Calculated properties

Pb4Te3I2 (space group C2/m)
functional: r2SCAN+rVV10
electrons per atom (filled shells, Pb 6s): 2.0
band centre from the valence band top (filled shells, Pb 6s): -7.55 eV
electrons per atom (filled shells, Pb 6p): 1.7
electrons per atom (filled shells, Te 5s): 1.8
band centre from the valence band top (filled shells, Te 5s): -10.55 eV
electrons per atom (filled shells, Te 5p): 4.4

AsF4Rb (space group P2_1)
functional: r2SCAN shifted to the HSE06 gap
refractive index at long wavelengths: 1.50
electronic permittivity: 2.26
refractive index at 589 nm: 1.52
birefringence at long wavelengths: 0.070
birefringence at 589 nm: 0.073
Abbe number: 51

RbYZnBr6 (space group P312)
functional: r2SCAN+rVV10
quadrupole coupling size (Br): 95.5 MHz
highest NQR line (Br): 52.7 MHz

Cl5MgMnRb (space group C2/c)
functional: r2SCAN+U+rVV10
distance to the next valence band of its spin: 0.00 eV

Ag3F14Hf2 (space group P-1)
functional: r²SCAN
elastic constant (C24): -5.8 GPa
elastic constant (C25): -2.2 GPa
elastic constant (C26): -19.0 GPa
elastic constant (C34): -13.7 GPa
elastic constant (C35): -16.0 GPa
elastic constant (C36): -1.6 GPa

TiV2Sn (space group P42/mmc)
functional: r²SCAN
plasma frequency: 1.73 eV
rms Fermi velocity: 1.83 ×10⁵ m/s
resistivity times mean free path: 33.3 ×10⁻¹⁶ Ω m²
lowest plasma frequency: 1.62 eV
highest plasma frequency: 1.92 eV
resistivity times mean free path along best axis: 29.2 ×10⁻¹⁶ Ω m²

C2HoMo (space group Pnma)
functional: r²SCAN
interband ε2 (0.5 eV): 53
interband ε2 (0.75 eV): 34
interband ε2 (1 eV): 19
interband ε2 (1.25 eV): 14
interband ε2 (1.5 eV): 19
interband ε2 (2 eV): 19

Co4MgO28P8 (space group P1)
functional: r2SCAN+U
electrons per atom (filled shells, Co 3d): 6.8
band centre from the valence band top (filled shells, Co 3d): -4.54 eV
electrons per atom (filled shells, P 3p): 1.1
band centre from the valence band top (filled shells, P 3p): -5.49 eV
electrons per atom (filled shells, O 2p): 5.0
band centre from the valence band top (filled shells, O 2p): -3.10 eV

C10H11CrNO2 (space group P2_1/m)
functional: r2SCAN+rVV10
quadrupole coupling size (Cr): 10.6 MHz
highest NQR line (Cr): 5.46 MHz
field gradient Vzz (O): -1.70 ×10²¹ V/m²
field gradient's asymmetry (O): 0.13
quadrupole coupling size (O): 1.05 MHz
highest NQR line (O): 0.314 MHz

Br2I2PbRb2 (space group I4/mmm)
functional: r2SCAN with spin–orbit coupling
r2SCAN gap with the coupling: 1.50 eV

Mo2Pt3Rh4 (space group C2/m)
functional: r²SCAN
volume: 15 Å³/atom

Ba2CuF2O2 (space group I4/mmm)
functional: r2SCAN+U
mean Bader charge (Ba): 1.62 e
mean Bader charge (Cu): 0.99 e
mean Bader charge (O): -1.27 e
mean Bader charge (F): -0.85 e

Fe2GaNi2 (space group R-3m)
functional: r²SCAN
interband ε2 (3 eV): 10
interband ε2 (5 eV): 6.4

Al3Hf3Zn2 (space group Cmcm)
functional: r²SCAN
absorption of a small sphere in water (400 to 700 nm): 16 μm²/μm³
absorption of a small sphere in water (700 to 1350 nm): 5.3 μm²/μm³

RuWZn (space group P4/nmm)
functional: r²SCAN
electrons per atom (filled shells, W 5d): 4.8
band centre from the Fermi level (filled shells, W 5d): -3.79 eV
electrons per atom (filled shells, Ru 4d): 7.5
band centre from the Fermi level (filled shells, Ru 4d): -3.19 eV
electrons per atom (filled shells, Zn 3d): 10
band centre from the Fermi level (filled shells, Zn 3d): -7.61 eV

PdSr3Zn (space group P2_1/m)
functional: r²SCAN
states at the Fermi level: 0.83 per eV per atom

Li3Cd2RuO6 (space group C2/m)
functional: r2SCAN shifted to the HSE06 gap
refractive index at 589 nm (perpendicular to the ab plane): 2.24
refractive index at 589 nm (at 35° from a): 2.50
refractive index at 589 nm (at 35° from b): 2.57

NaLiHfBr6 (space group P-31c)
functional: r2SCAN+rVV10
theoretical least direct gap: 3.65 eV
theoretical band gap with spin-orbit coupling: 3.44 eV

MgPd2Pt (space group Fm-3m)
functional: r²SCAN
permittivity at 633 nm (ε1): 2.5
permittivity at 633 nm (ε2): 23

GeHgSe (space group C2/m)
functional: r2SCAN+rVV10
theoretical band gap: 0.0 eV

O7Pr3Sb (space group Cmcm)
functional: r²SCAN
electron density of states mass: 0.55 m_e
effective density of conduction states at 300 K: 1e+19 per cm³
distance to the next conduction band: 1.06 eV
hole mass: 1.9 m_e
hole density of states mass: 2.4 m_e
effective density of valence states at 300 K: 9.5e+19 per cm³

F7K3La (space group Cm)
functional: r²SCAN
states at the Fermi level per eV per atom of its element (La 5d): 0.004
states at the Fermi level per eV per atom of its element (La 4f): 0.004
states at the Fermi level per eV per atom of its element (F 2p): 0.23

Y3MgCo2 (space group P4/mmm)
functional: r²SCAN
electrons per atom (filled shells, Y 4d): 2.4
band centre from the Fermi level (filled shells, Y 4d): -1.56 eV
electrons per atom (filled shells, Co 3d): 7.8
band centre from the Fermi level (filled shells, Co 3d): -1.79 eV

MnO5Sr2Tl (space group P4/mmm)
functional: r2SCAN+U
electron density of states mass: 1.0 m_e
effective density of conduction states at 300 K: 2.6e+19 per cm³
distance to the next conduction band of its spin: 0.05 eV
hole mass: 2.5 m_e
hole density of states mass: 7.4 m_e
effective density of valence states at 300 K: 5e+20 per cm³